First-principles data

According to derived from diffusion Monte Carlo on cohesion (with LDA's fixed nodes) and from the RPA on formation and cohesion (on r2SCAN's orbitals), cristobalite-type BAsO4 (I-4) has a RPA underestimation of the cohesive energy of 0.32 eV atom⁻¹.

At the derived from diffusion Monte Carlo on cohesion (with LDA's fixed nodes) and from the RPA on formation and cohesion (on r2SCAN's orbitals) level, chalcopyrite BeSiAs2 shows a RPA underestimation of the cohesive energy of 0.14 eV atom⁻¹.